Be [P63/mmc], inclusion of four cubically stacked layers on (0001), both faces together / r2SCAN (remark: rough) / expansion normal to the fault plane 0.13 Å
gaseous InCl(OiPr)2 / PBE0-D3(BJ) / In-Cl bond length (central atom to ligand) 2.318 Å / In-O bond length (central atom to ligand) 1.976 Å / IAO charge on the central In 1.20 e / net Bader charge on the In center 1.75 e
Ru2B3 [P63/mmc] / PBEsol (remark: not checked against measurements) / (ħω_p,a)² 25.9 eV² / squared Drude plasma frequency (ħω_p)² along c 17.8 eV²
the aqueous cleavage of the Ge-N bond of Ge(OH)3-NHGe(OH)3 (a cluster model of the oxidised surface of a nitride of Ge) by H2O2 (keeping its O-O bond), 3 further explicit waters, etchant at 1 mol/L, associative path / r2SCAN-D4/SMD//B3LYP-D4 (remark: this method missed its lab check) / Gibbs free energy barrier at 25 °C (largest rise from the reactants or any preceding minimum) 33.3 kJ mol⁻¹ / common logarithm of the transition-state theory (TST) rate per bond per second in 1 molar etchant at 25 °C 7.0
Ag atom at the [1-100]-axis symmetric tilt grain boundary on the (11-21) plane of hcp Ru, one segregated atom for every 0.84 nm² of boundary / PBEsol (remark: only its sign in r2SCAN was checked against measurements) / Rice-Wang change in work of separation per solute atom, solute at its most stable site on either fracture surface (negative if embrittling) -2.01 eV
alpha-Al2O3 [R-3c], interstitial Pt, charge 0, atom: Al with 3 O at 1.73 to 1.83 Å and 1 Pt at 2.20 Å, 2.2 Å from the defect / r2SCAN / ground-state Bader charge of Al 2.42 e / Bader charge difference Δq of Al (defective minus pristine crystal) -0.09 e
MoOF4_ads on molybdenum (110) / detailed balance with unit sticking on optB88-vdW//rev-vdW-DF2 (remark: the same calculation in rev-vdW-DF2 missed its lab check on binding energies) / log10 k_des (s⁻¹) at 200 °C -21.1 / log10 k_des (s⁻¹) at 300 °C -14.4 / log10 k_des (s⁻¹) at 400 °C -9.7
gaseous 1,3-diisopropyltriazene (Htriaz), C atom (bonded to H, N and 2 C; C-N 1.47 Å, C-C 1.52 Å), isolated, in vacuum / PBEsol ΔSCF on r2SCAN+rVV10 geometries / vacuum-referenced C 1s core-level binding energy calibrated against one experimental peak 291.02 eV / C 1s XPS peak shift in binding energy, referenced to C with 4 bonded H neighbours in CH4 vapour 0.18 eV
anatase-phase TiO2 with 2 B substituted for Ti and 1 O atom removed in a cell of 12 formula units, minimum-energy configuration among those examined, no residual stress, sp. gr. P1, anatase parent-cell axes (a ≤ b), monodomain at constant strain and 0 K / PBEsol (remark: the same calculation in r2SCAN+rVV10 missed its lab check; the cell is polar, so this may be a frozen ferroelectric's response) / average static dielectric constant 31.7 / static k-value in the a direction 36.4 / static dielectric constant along b 37.1 / static permittivity εc 21.7
gaseous WF3Cl, name: chlorotrifluorotungsten / ωB97M-V//ωB97X-D3(BJ) / W 5d AO contribution to the excess-electron MO (optimized anion) 77 % / Cl 3p AO contribution to the excess-electron MO (optimized anion) 9 % / F 2p AO contribution to the excess-electron MO (optimized anion) 7 % / W 6s AO contribution to the excess-electron MO (optimized anion) 4 % / root-mean-square orbital radius r_rms of the excess electron (relaxed anion) 1.4 Å
an extra K atom in hydrogenated amorphous carbon (a-C:H) with 36% H, charge +1, mean over cells / r2SCAN (remark: the glass is a bond-switching model) / Bader net charge qB of K at the initial site of the migration path 0.88 e / M_tot (initial state of migration) 0 Bohr magnetons / distance from K to its nearest atom at the start of migration 2.65 Å / E_strain(IS) of the amorphous host, migration -0.24 eV
the reaction N2* → 2 N* on Rh(111) precovered with 9.9 O per nm², 1.01 nm² cell / harmonic transition-state theory on RPBE//rev-vdW-DF2 (remark: the barrier may be too high, as the path starts above the reactants' lowest state; the layer rearranges into a higher form than its reference, and a lower one may exist; the search may have missed a lower arrangement of the layer) / log₁₀ of the forward rate constant kf (s⁻¹) at 200 °C -38.2 / log₁₀ of the forward rate constant kf (s⁻¹) at 300 °C -30.0 / log₁₀ of the forward rate constant kf (s⁻¹) at 400 °C -24.2 / log10 of the reactive uptake coefficient at 300 °C, excluding site blocking by the layer -43.8
amorphous InGaZnO4 with 6.9 OH per nm², reaction O-Mg(C5H5)* + H2O → O-Mg(OH)* + CpH (co-reactant's ligand exchange; following O-H* + MgCp2 → O-Mg(C5H5)* + CpH; the grafted Mg is bonded to one O and one OH of the surface), 1.16 nm² cell / r2SCAN+rVV10 (remark: one patch of a glass that a learned potential made) / interatomic distance of the newly created Mg-O bond in the reaction product 1.85 Å
aqueous half-reaction [Cu(OH)2(H2O)3] + e⁻ ⇌ [Cu(OH)2]⁻ + 3 H2O / PBE0-D3(BJ)/SMD//B3LYP-D4 with 12 explicit outer waters (remark: the method's mean absolute error on like measurements is 0.19 V) / standard electrode potential relative to the standard hydrogen electrode (SHE) 0.09 V
the aqueous conversion of [Zn(C2H7NO)(H2O)4]²⁺ (octahedral, singlet, ligand bound by 1 alcohol OH and 1 amine N, protonated at coordinated alcohol O) to [Zn(C2H7NO)(H2O)5]²⁺ (octahedral, singlet, ligand bound by 1 amine N, protonated at alcohol O), balanced by liquid water; ligand, in any protonation state: ethanolamine / ωB97M-V/SMD//B3LYP-D4 with no outer waters (remark: not checked against measurements) / standard Gibbs energy difference (products − reactants) at 25 °C 20.4 kJ mol⁻¹
one V atom on substrate-free monolayer 1H-WS2 with one vacant W site, adatom at its binding site / r2SCAN+rVV10 (remark: this method missed its lab check) / distance of the atom from the monolayer mid-plane 2.13 Å